titanium monoselenide (space group #62); LDA; calculated band gap: 0.00 eV
Sr2Ca2Sb2Te (space group I4/mmm); PET-OMAD-S (machine-learned potential) (remark: without LO-TO splitting); highest zone-center phonon: 347 cm⁻¹
Nb3Ti2Mo2 (space group R-3m); PET-OMat-S (machine-learned potential); shear modulus (Hill average): 26.88 GPa; Young's modulus (Hill average): 76.42 GPa; elastic constant C11: 195.7 GPa; elastic constant C12: 147.7 GPa; elastic constant C13: 139.4 GPa; elastic constant C33: 222.1 GPa
NdAgIn3 (space group I4mm); r2SCAN; magnetic moment: 0.70 μB per atom
Pd11Zr9 (space group #87); r2SCAN; density of states within about 0.4 eV of the Fermi level: 0.777 states/eV per atom
C7H4Br2O (space group P21/m); HSE06+D3; calculated band gap: 2.85 eV
C12H12Br2Cl2CuN2 (space group #2), +3% biaxial strain in the (001) plane, other dimensions held; HSE06+D3; calculated band gap: 2.91 eV
TiLiCs2Cl6 (space group #164); SevenNet-0 (machine-learned potential) (remark: without LO-TO splitting); highest zone-center phonon: 295 cm⁻¹